With HSE06 hybrid DFT, we obtain for the Zn_Sn–N_O complex in tetragonal rutile stannic oxide (charge +2, spin 1/2, about C1 symmetry, nucleus: N with 2 O at 1.35 to 1.36 Å and 1 Zn at 2.17 Å, part of the defect and with the most spin) a ¹⁴N principal hyperfine coupling constant (smallest in magnitude) of 0.64 MHz, a principal component of A(¹⁴N) with the second-largest magnitude of -1.27 MHz, a ¹⁴N HFC tensor principal value of greatest magnitude of 117 MHz and a core spin-polarisation contribution to the ¹⁴N Fermi contact term of -38.5 MHz.